Simulation summary

hydroxylated m-HfO₂(001) (7.6 bridging OH nm⁻²), etch step *Hf + *OH + HF(g) + H2O(g) → *Hf-F + H2O(g) + H2O(g) (HF turning OH into H2O, with H2O as the proton's relay), 1.06 nm² slab cell; ωB97M-V//r²SCAN+rVV10 (remark: not checked against measurements; a better way to the gas may need less); desorption energy of both gaseous products: 1.89 eV
SiO₂ (amorphous, Si-CH₃ coverage 4.1 nm⁻²), etch step (*O)2Si(CH3)2 + HF(g) + HF(g) → (*O)2SiF(CH3) + CH4(g) + HF(g) (HF replacing CH3, with a second HF as the proton's relay), at the silicon atom that originally has 1.64 and 1.65 Å Si-O bonds and 1.84 and 1.85 Å Si-C bonds, losing the 1.85 Å bond, 1.45 nm² per cell; RPBE//r²SCAN+rVV10 (remark: not checked against measurements; a better way to the gas may need less; may include the release of crowding strain; one patch of a glass that a learned potential made; one site of one small amorphous model); desorption energy of both gaseous products: -0.19 eV